First-principles data

When ruthenium impurity atoms dissolved in MoSi2 (moly disilicide) in I4/mmm, No. 139 (Δμ_i ≤ 0 and vacancy E_f ≥ 0 as the only bounds on the rich limits, no limits from other compounds) is calculated with optB86b-vdW on r2SCAN geometries (remark: the same calculation in r2SCAN missed its lab check; may not be converged with the cell's size; this route is in doubt), the equilibrium E_a for Mo-vacancy-assisted diffusion from the ground-state site, Mo-rich is 9.32 eV and the equilibrium activation energy Q for diffusion via Mo vacancies in the Si-rich limit, measured from its lowest-energy site is 7.94 eV.